{"compound": "Sn2TaSSe5", "space_group": "P3m1", "system": "neutral S_Se defect (site 5 of 5), 36-atom simulation cell", "method": "optB88-vdW", "density of states within about 0.4 eV of the Fermi energy [states/eV per atom]": 0.290}
{"compound": "Al9MoWTi", "space_group": "Fmm2", "system": "neutral V_Al defect (next to 8 Al, 2 Mo and 2 Ti), 36-atom simulation cell", "method": "optB88-vdW", "density of states within about 0.4 eV of the Fermi energy [states/eV per atom]": 0.276}
{"compound": "VNbI6", "space_group": "P-31m", "method": "rVV10", "remark": "doubtful: the moment doesn't fit the electron count, so bands are partly filled on this k-mesh", "density of states within about 0.4 eV of the Fermi energy [states/eV per atom]": 0.677, "spin polarization ratio near the Fermi energy [%]": 60.59, "largest local spin magnetic moment μ_spin [Bohr magnetons]": 2.207}
{"compound": "RhNb", "space_group": "P4/mmm", "system": "Cu_Rh defect, 1/16 substitution", "method": "r2SCAN", "density of states within about 0.4 eV of the Fermi energy [states/eV per atom]": 0.823}
{"compound": "AlPtLaSi2", "space_group": "I4mm", "system": "neutral La_i defect, 45-atom simulation cell", "method": "HSEsol", "density of states within about 0.4 eV of the Fermi energy [states/eV per atom]": 0.298}
{"compound": "Zn3Pt2Sr", "space_group": "P6/mmm", "method": "HSE12", "density of states within about 0.4 eV of the Fermi energy [states/eV per atom]": 0.295}
{"compound": "Ti6IrGe2", "space_group": "P-62m", "system": "neutral Ge vacancy, 27-atom cell", "method": "HSE06", "density of states within about 0.4 eV of the Fermi energy [states/eV per atom]": 0.791}
{"compound": "NiNbTa", "space_group": "Fmmm", "method": "PBEsol", "density of states within about 0.4 eV of the Fermi energy [states/eV per atom]": 0.983}